- BaSb2 (P2_1/m), 121Sb Mössbauer resonance: r2SCAN+rVV10 average Mössbauer isomer shift (IS) referenced to InSb -1.03 mm/s
- Sr4Sb2O9 (P2_1/c), 121Sb Mössbauer resonance: r²SCAN average Mössbauer isomer shift (IS) referenced to InSb 7.39 mm/s
- Y6Sb5S (C2/m), 121Sb Mössbauer resonance: r2SCAN+rVV10 average Mössbauer isomer shift (IS) referenced to InSb 1.56 mm/s
- Sb3O7 (Imma), 121Sb Mössbauer resonance: r²SCAN average Mössbauer isomer shift (IS) referenced to InSb 4.34 mm/s
- Eu3SbO6 (R-3), 121Sb Mössbauer resonance: r²SCAN average Mössbauer isomer shift (IS) referenced to InSb 7.53 mm/s
- BaRhCuSb2 (P4/nmm), 121Sb Mössbauer resonance: r²SCAN average Mössbauer isomer shift (IS) referenced to InSb 0.33 mm/s
- La8Sn3Sb3 (C2), 121Sb Mössbauer spectrum: r2SCAN+rVV10 average Mössbauer isomer shift (IS) referenced to InSb 1.20 mm/s
- FrSb2Te4 (P-1), 121Sb Mössbauer resonance: r2SCAN+rVV10 average Mössbauer isomer shift (IS) referenced to InSb -4.85 mm/s
- NiPtSb4 (P2/m), 121Sb Mössbauer spectrum: r²SCAN average Mössbauer isomer shift (IS) referenced to InSb -0.68 mm/s
- TiSb3(PO4)6 (R3), 121Sb Mössbauer resonance: r²SCAN average Mössbauer isomer shift (IS) referenced to InSb 5.53 mm/s
- AuSb (Cm), 121Sb Mössbauer resonance: r²SCAN average Mössbauer isomer shift (IS) referenced to InSb -2.09 mm/s
- CrNi12Sb3 (P4/mmm), 121Sb Mössbauer resonance: r²SCAN average Mössbauer isomer shift (IS) referenced to InSb 3.07 mm/s
- La2Ni3CuSb4 (P-4m2), 121Sb Mössbauer spectrum: r²SCAN average Mössbauer isomer shift (IS) referenced to InSb 1.23 mm/s
- LiBaSbS3 (Pbam), 121Sb Mössbauer resonance: r2SCAN+rVV10 average Mössbauer isomer shift (IS) referenced to InSb -3.06 mm/s
- Hf2PdSb3 (P-4m2), 121Sb Mössbauer resonance: r²SCAN average Mössbauer isomer shift (IS) referenced to InSb 0.73 mm/s
- Sc4Sb2TeSe (P2/m), 121Sb Mössbauer spectrum: r²SCAN average Mössbauer isomer shift (IS) referenced to InSb 1.53 mm/s
- Ba4Sr2Y3Sb3O18 (P1), 121Sb Mössbauer resonance: r²SCAN average Mössbauer isomer shift (IS) referenced to InSb 8.41 mm/s
- Nd2Mn3Sb4S12 (P-1), 121Sb Mössbauer spectrum: r²SCAN average Mössbauer isomer shift (IS) referenced to InSb -6.46 mm/s
- SrPd3Sb2 (C2/m), 121Sb Mössbauer spectrum: r²SCAN average Mössbauer isomer shift (IS) referenced to InSb 1.31 mm/s
- Ca2Ni3PtSb4 (P-4m2), 121Sb Mössbauer resonance: r²SCAN average Mössbauer isomer shift (IS) referenced to InSb 1.00 mm/s
- HfTiCSb (P-6m2), 121Sb Mössbauer spectrum: r²SCAN average Mössbauer isomer shift (IS) referenced to InSb 0.23 mm/s
- PrAuSb2 (P4/nmm), 121Sb Mössbauer resonance: r2SCAN+rVV10 average Mössbauer isomer shift (IS) referenced to InSb -0.38 mm/s
- BaCaMgSb2 (Cmc2_1), 121Sb Mössbauer resonance: r2SCAN+rVV10 average Mössbauer isomer shift (IS) referenced to InSb 1.35 mm/s
- Ba3CuSb2O9 (Cc), 121Sb Mössbauer resonance: r²SCAN average Mössbauer isomer shift (IS) referenced to InSb 7.44 mm/s
- Sr2Pt3AgSb4 (P-4m2), 121Sb Mössbauer spectrum: r²SCAN average Mössbauer isomer shift (IS) referenced to InSb 0.35 mm/s
- MgV2Co3Sb3 (Cc), 121Sb Mössbauer resonance: r²SCAN average Mössbauer isomer shift (IS) referenced to InSb 2.86 mm/s
- SrRhCuSb2 (P4/nmm), 121Sb Mössbauer resonance: r²SCAN average Mössbauer isomer shift (IS) referenced to InSb 0.46 mm/s
- Sr2Au3ZnSb4 (P-4m2), 121Sb Mössbauer resonance: r2SCAN+rVV10 average Mössbauer isomer shift (IS) referenced to InSb -0.54 mm/s
- Sr3Sb5 (P-1), 121Sb Mössbauer resonance: r2SCAN+rVV10 average Mössbauer isomer shift (IS) referenced to InSb -1.24 mm/s
- VSb (Pmma), 121Sb Mössbauer resonance: r2SCAN+rVV10 average Mössbauer isomer shift (IS) referenced to InSb -1.01 mm/s
- Ca3Ni2Cu2Sb4 (P-3m1), 121Sb Mössbauer resonance: r²SCAN average Mössbauer isomer shift (IS) referenced to InSb 1.66 mm/s
- Sr7Sb3N2 (I4/mmm), 121Sb Mössbauer resonance: r2SCAN+rVV10 average Mössbauer isomer shift (IS) referenced to InSb 1.40 mm/s